Computed values

compound; space group; system; theory; remark; result; measured
Ga2Zn2MgBa; P-3m1, no. 164; neutral Ba monovacancy, 24-atom cell, μi = μi(pure element); PBEsol; doubtful; E_form 2.91 eV; -
Sc2S3; R-3; neutral Sc vacancy (site 3 of 3), 30-atom cell; AM05; doubtful: the moment doesn't fit the electron count, so bands are partly filled on this k-mesh; "theoretical largest gap near EF 1.126 eV; theoretical energy gap between occupied and unoccupied states 0.000 eV"; undoped Sc2S3 (Fddd): band gap 2.8 eV
SiO2; P6322; Pt substituting for Si, 1 in 12; HSEsol; -; "theoretical largest gap near EF 3.322 eV; theoretical energy gap between occupied and unoccupied states 2.552 eV"; undoped SiO2 (phase not stated): band gap 9.0 eV (300 K)
Al2Ti6O; Fm-3m, no. 225; neutral Al monovacancy, supercell of 36 atoms; LDA; doubtful: the moment doesn't fit the electron count, so bands are partly filled on this k-mesh; "total spin magnetic moment of the cell 1.964 μB; max. atomic spin moment ms 0.116 μB"; -
AuPd2RhMg4 (11-20) surface; R-3m, no. 166; 11.1 Å thick film; r2SCAN+SOC; -; workfunction 4.19 eV; -
Co2Ta; Fd-3m, no. 227; In substituting for Co, 1 of 16 replaced; HSEsol; doubtful: the cell isn't fully relaxed; "electronic density of states near the Fermi level (within about 0.4 eV) 0.521 states/eV per atom; spin polarization near the Fermi level 10.23 %; total spin magnetic moment of the cell 35.04 μB; max. atomic spin moment ms 2.254 μB"; -
CrMnAs; P4/nmm; Mg substituting for Mn, 1 in 8; HSE06; -; "electronic density of states near the Fermi level (within about 0.4 eV) 0.202 states/eV per atom; spin polarization near the Fermi level -8.14 %; total spin magnetic moment of the cell 4.884 μB; max. atomic spin moment ms 4.073 μB"; -
Ga3Al2Sb3Se3; Pmm2, no. 25; -; r2SCAN; -; atomic volume 28.3 Å³/atom; -
InCsF3; R-3, no. 148; -; r2SCAN; doubtful; conduction-band effective mass 0.70 m_0; -
PtMnGe; P-6m2, no. 187; -; MACE-MPA-0 (machine-learned potential); -; "Hill shear modulus 37.70 GPa; E_Hill 103.4 GPa; stiffness matrix element C11 229.7 GPa; stiffness matrix element C12 174.2 GPa; stiffness matrix element C13 71.41 GPa; stiffness matrix element C33 169.5 GPa"; -
YTi2Co3; P4/mmm; (110) surface, 10.5 Å film; HSE06; -; theoretical band gap 0.00 eV; -
CsHSe; R3m, no. 160; Te substituting for Se, 1 of 16 replaced; r2SCAN; -; "unit-cell edge length a 5.728 Å; length of lattice vector c 10.96 Å; mean nearest-neighbor distance dNN of the dopant site 1.666 Å; ΔV_atom/V_atom 1.122 %"; -